Simulation summary

Compound & Symmetry & Theory & Remark & Result \\
\hline
PtSSe & P3m1, No. 156 & r2SCAN+D3(BJ) & doubtful: the gap is so narrow that the bands may be crossed or inverted & theoretical direct gap E$_g$,dir 0.660 eV \\
Mg$_3$ZrAu$_4$ & Im-3m, No. 229 & HISS+SOC & - & electronic DOS in a window of about ±0.2 eV centered on the Fermi energy 0.458 states/eV per atom \\